Compound, Symmetry, Case, Method, Remark, Result
amorphous HfO2 with 6.7 OH per nm², -, "reaction Ru(cymene)(chd) → Ru(cymene)* + chd (Ru(cymene)(chd) = (1,3-cyclohexadiene)(p-cymene)ruthenium), 1.19 nm² cell, gas at 10 Pa", transition-state theory on HSE06-D3(BJ)//r2SCAN+rVV10, r2SCAN+rVV10 missed its lab check on sticking probabilities; a lower path may exist; crowded by its periodic images; one patch of a glass that a learned potential made; with estimated vibrations, "log10(net TOF / s⁻¹) at 150 °C, without competing reactions -27.7; log10(net TOF / s⁻¹) at 250 °C, without competing reactions -20.1; log10(net TOF / s⁻¹) at 350 °C, without competing reactions -16.1; log10(net TOF / s⁻¹) at 450 °C, without competing reactions -14.2"
Ti-doped polar orthorhombic Hf0.5Zr0.5O2 (Pca2₁) with Ti on 6.25% of cation sites, -, "one Hf15Zr15Ti2O64 quasi-random supercell as a single-domain (111) film, equibiaxial strain of +2%, Voigt axes set with 1 on the long axis and 3 on the polarization vector counted from the fluorite structure", PBEsol, not checked against measurements, elastic stiffness coefficient c11 (Voigt notation) 243 GPa; elastic stiffness coefficient c22 (Voigt notation) 350 GPa; elastic stiffness coefficient c33 (Voigt notation) 353 GPa; elastic stiffness coefficient c23 (Voigt notation) 105 GPa; elastic stiffness coefficient c13 (Voigt notation) 59 GPa; elastic stiffness coefficient c12 (Voigt notation) 81 GPa
bare Cu(111), -, "surface Cu atom (bonded to 9 Cu, and to I of the adsorbate; level with the adsorbate-free surface's top heavy atom; one of 4 alike) beside intact adsorbed SiH2I2, coverage 1.14 per nm²", r2SCAN on r2SCAN+rVV10 geometries, "partly dissociated, with a bond stretched by over 18%; at best metastable, as a reacted form is lower", ground-state partial charge on Cu from Bader analysis 0.04 e; atoms-in-molecules (AIM) charge on Cu with the core vacancy present and its charge counted 0.55 e
AlAs, F-43m, "Ga on Al's site at the antiphase boundary on (110), after sliding sideways from the ideal structure, charge 0", PBEsol on r2SCAN geometries, not checked against measurements, segregation energy at the site closest to the fault plane (negative = bound) -0.336 eV
CH(ad) + O(ad) → C(ad) + OH(ad) on (111)-oriented Mo, -, -, r2SCAN+rVV10//rev-vdW-DF2, the same calculation in rev-vdW-DF2 missed its lab check, Ea relative to separately adsorbed reactants 0.89 eV
monoclinic InGaZnO4 (indium gallium zinc oxide), "P2/m, no. 10", "O-Al pair (O_i–Al_Ga), Ga and Zn ordered in rows, charge +2, atom: Zn with 5 O at 1.94 to 2.29 Å, 2.8 Å from the defect", HSE06 ΔSCF on r2SCAN geometries, "such values missed their lab check, which had only other elements", Zn 2p core-level shift relative to the perfect crystal 1.09 eV
RuAl, Pm-3m, "free-standing 0.63 nm thick (110) film, 3 atomic layers, with 7.9 F atoms/nm² adsorbed in an ordered layer on the top face, 300 K, current along [1-10]", PBEsol on rescaled r2SCAN geometries, not checked against measurements, "ballistic conductance divided by width (Gb/W) 5.48 G₀/nm; conductance per unit cross-section in the ballistic limit 0.673 ×10¹⁵ S/m²; (G_bal/A)/(G_bal/A)_bulk 0.491; (σ/τ)/(σ/τ)_bulk at equal constant τ 0.257; G_bal/G_bal,clean along the same crystal direction 0.738"
"reaction SiH3CH3(a) → SiH2CH3(a) + H(a) on PtSi(011), Si termination, b < a < c axis convention", -, -, RPBE//rev-vdW-DF2, "the reactant is unbound in this method, so this means little", "intrinsic activation energy of the surface step, from the adsorbed reactant 0.42 eV"
the second intermediate in the aqueous cleavage of the Ge-Ge bond of GeH2(OH)-GeH3 (a cluster model of germanium) by F⁻, -, "3 further explicit waters, etchant at 1 mol/L, associative path; at this point: with the bond broken and a new group on the center", B3LYP-D4/C-PCM, -, Ge-Ge bond distance (bond to the leaving group) 4.235 Å; length of the new Ge-F bond 1.813 Å; new bond–leaving group bond angle 90 deg
the reaction CH3NCH2* → CH2NCH2* + H* on Si-terminated NiSi2(111), -, -, rev-vdW-DF2, this method missed its lab check, "intrinsic activation energy of the surface step, from the adsorbed reactant 0.78 eV; Ea,app (from the gas-phase reactant) -0.58 eV"
hexagonal Lu2Ni12P7 (lutetium nickel phosphide), "P-6, no. 174", after r2SCAN structural relaxation, HSE06, -, ballistic conductance per unit area across the (0001) plane 0.450 ×10¹⁵ S/m²; ballistic conductance per unit area across the (10-10) plane 0.177 ×10¹⁵ S/m²; ballistic conductance per unit area across the (11-20) plane 0.179 ×10¹⁵ S/m²; ballistic conductance per unit area across the (10-11) plane 0.419 ×10¹⁵ S/m²
one Ar atom on free-standing pristine graphene, -, -, r2SCAN+rVV10, bonds of the sheet break open, zero-point energy correction at the permeation transition state relative to the free gas 0.047 eV
CH2OH adsorbed on Al-terminated Al3Ta(110), -, -, r2SCAN+rVV10//rev-vdW-DF2, the same calculation in rev-vdW-DF2 missed its lab check, "formation energy relative to CH4(g), H2O(g) and H2(g) 0.84 eV"
"dried amorphous SiO2, with strained, exposed Si and 1.4 free OH per nm²", -, "surface Si atom (bonded to 4 O, and to O of the adsorbate; 1.5 Å below the adsorbate-free surface's top heavy atom) beside intact adsorbed acetone, coverage 0.69 per nm²", r2SCAN+rVV10, "one small patch, and a learned potential made the glass; the surface is metastable, as it has a lower form; at best metastable, as a reacted form is lower", d_min(Si–O) 1.69 Å; longest Si–O bond 1.74 Å; d(Si–O_ads) 1.82 Å
"Si(111), with one H on each top Si atom", -, "etch step (*Si)SiF3 + H2O2(g) → *Si(OH) + SiF3(OH)(g) (H2O2 breaking the last Si-Si back bond; once the site has reacted with 2 HF), 1.15 nm² cell", rev-vdW-DF2//r2SCAN+rVV10, not checked against measurements, "pre-reaction adsorption energy, negative for a bound state -0.26 eV; overall reaction energy, separated reactants to separated products -4.93 eV; energy of the adsorbed product state with respect to the separated reactants -5.32 eV; desorption energy of the product molecule 0.39 eV"
pristine monoclinic ZrO2(-111), -, "ligand transfer O* + Hacnac → O-H* + acnac* (acnac = 4-iminopent-2-en-2-olate), which hands acnac to a top Zr atom (originally bonded to 6 O), surface area of 1.33 nm² per cell", transition-state theory on HSE06-D3(BJ)//r2SCAN+rVV10, not checked against measurements; the barrier may be largely the molecule's release from another site, log10 of the rate constant (s⁻¹) from the adsorbed state at 150 °C 9.3; log10 of the rate constant (s⁻¹) from the adsorbed state at 250 °C 9.9; log10 of the rate constant (s⁻¹) from the adsorbed state at 350 °C 10.4